DFT results

When Sn2Pb13Si (P3m1) is calculated with PET-OMat-S (machine-learned potential), the formation energy per atom is 0.30 eV per atom. We ran MS2 on NiAs-type TiTe (remark: doubtful: it includes the strain energy of another functional's geometry) and found that its formation energy per atom is -0.68 eV per atom. We ran MACE-MPA-0 (machine-learned potential) on Co4NiPt3 (Cm) and found that its formation energy per atom is -0.04 eV per atom. When Ba3Sn2Ge2 (Immm) is calculated with PET-OMat-S (machine-learned potential), the formation energy per atom is -0.56 eV per atom. We ran LDA on AgCu2PSe4 (I-42m) and found that its formation energy per atom is -0.02 eV per atom. We ran SCAN on PbHgSe2 (Pnma) (remark: doubtful: it includes the strain energy of another functional's geometry) and found that its formation energy per atom is -0.35 eV per atom. We ran LDA on TiIrCuAl5 (P3m1) (remark: doubtful: it includes the strain energy of another functional's geometry) and found that its formation energy per atom is -0.44 eV per atom. When La3Au2 (R-3c) is calculated with r2SCAN+SOC, the formation energy per atom is -0.66 eV per atom. When Mg4Pt2GaPb (P-6m2) is calculated with LDA, the formation energy per atom is -0.52 eV per atom. We ran HSE on C2H2Cl4 (P2_1/c) (remark: doubtful: it includes the strain energy of another functional's geometry) and found that its formation energy per atom is -0.25 eV per atom. We ran WC on Ca4PdSe6 (R-3c) (remark: doubtful: it includes the strain energy of another functional's geometry) and found that its formation energy per atom is -1.47 eV per atom. We ran GGA-PBEsol on ZrPt5Cu2 (I4/mmm) and found that its formation energy per atom is -0.59 eV per atom. When ordered In0.125Ga0.375Al0.5P (R3m) is calculated with MACE-MPA-0+D3(BJ) (machine-learned potential), the formation energy per atom is -0.45 eV per atom. We ran TPSS on Cd2SnS2Te (P-3m1) (remark: doubtful: it includes the strain energy of another functional's geometry) and found that its formation energy per atom is -0.41 eV per atom. When ordered In0.25Al0.75As0.25Sb0.75 (R3m) is calculated with OFR2, the formation energy per atom is -0.25 eV per atom. When Cd4HgSe2Te3 (R3m) is calculated with r2SCAN+D4 (remark: doubtful: it includes the strain energy of another functional's geometry), the formation energy per atom is -0.52 eV per atom. We ran r²SCAN on Na2BePbP2 (P3m1) and found that its formation energy per atom is -0.41 eV per atom. We ran GGA-PBEsol on MnFe2Al (I4/mmm) (remark: doubtful) and found that its formation energy per atom is -0.21 eV per atom. When Ge3Nb3N4O6 (Amm2) is calculated with GGA-PBEsol, the formation energy per atom is -1.38 eV per atom. We ran r²SCAN on Ta3VO8 (I-42m) and found that its formation energy per atom is -2.74 eV per atom. We ran WC on Pb3GeTeSSe2 (C2/m) (remark: doubtful: it includes the strain energy of another functional's geometry) and found that its formation energy per atom is -0.45 eV per atom. We ran GGA-PBEsol on BaSrMnO4 (I4mm) and found that its formation energy per atom is -2.50 eV per atom. We ran r²SCAN on Rh2CoAl2 (I4/mmm) and found that its formation energy per atom is -0.52 eV per atom. We ran GGA-PBEsol on Ir5NiGe4 (Pm) and found that its formation energy per atom is -0.05 eV per atom. When MgV2Se4 (Fd-3m) is calculated with LAK (remark: doubtful: it includes the strain energy of another functional's geometry), the formation energy per atom is -1.02 eV per atom. We ran mBEEF on Ti3Nb3C4 (P3m1) (remark: doubtful: it includes the strain energy of another functional's geometry) and found that its formation energy per atom is -0.59 eV per atom. When ScAuAg (I4mm) is calculated with r²SCAN, the formation energy per atom is -0.63 eV per atom. When Lu6P2SbAs3 (Cm) is calculated with GGA-PBEsol, the formation energy per atom is -1.41 eV per atom. We ran PBE+U on LiCr11O17 (R3m) and found that its formation energy per atom is -2.16 eV per atom. We ran PET-OMAD-S+D3(BJ) (machine-learned potential) on ordered Mg0.25Hg0.25Zn0.5Te (Ama2) and found that its formation energy per atom is -0.34 eV per atom. When Fe3CoSi4 (R3) is calculated with HSE (remark: doubtful: it includes the strain energy of another functional's geometry), the formation energy per atom is -0.16 eV per atom. We ran GGA-PBEsol on full-Heusler ZrCo2Sn and found that its formation energy per atom is -0.44 eV per atom.